First-principles data

Calculations on ZnK4SeS2 [P21/c] with DFT-HSE06 yield a calculated min. direct gap of 2.88 eV, a theoretical density of 2.49 g/cm^3 and a formation energy ΔEcp relative to the most competing phases of 59 meV per atom.

Calculations on the (001) surface of Tl4CaTe3 (thallium calcium telluride) [I4/mcm] with r2SCAN+rVV10 yield a surface energy per unit area of 0.37 J/m².

With r2SCAN+rVV10, we obtain for olivine ZnLi2Br4 a pressure dependence of the mean index of refraction d⟨n⟩/dP of 38.64 10⁻³ per GPa, a largest stress-optical coefficient of 10.8 per TPa, a largest longitudinal-mode acousto-optic figure of merit of 33.67 10⁻¹⁵ s³/kg and a maximum n⁷p²/(ρv) for Brillouin scattering of 339.4 10⁻⁹ m² s/kg.

With DFT-r2SCAN, we obtain for Pd3SnO8 [P2/m] a shear modulus of elasticity of 35 GPa and an elastic modulus (E) of 89 GPa.

With DFT-r2SCAN, we obtain for the (001) surface of Li3SrN3 (lithium strontium nitride) [P1] (remark: may be polar) a surface energy per unit area of 0.66 J/m².

With r2SCAN+D4, we obtain for ScIr3Te2 [P-3m1] a magnetic moment per atom of 0.00 μ_B/atom.

With DFT-HSE06, we obtain for K2GaAlSe4 (potassium gallium aluminum selenide) [C2/c] a calculated band gap of 3.10 eV.

With r2SCAN+rVV10, we obtain for Au6Pd4Po4Te7 [C2/m] (nonmagnetic calculation) a theoretical density of 10.95 g/cm^3, a cohesive energy of the solid of 3.33 eV/atom and a N(EF) of 0.497 per eV per atom.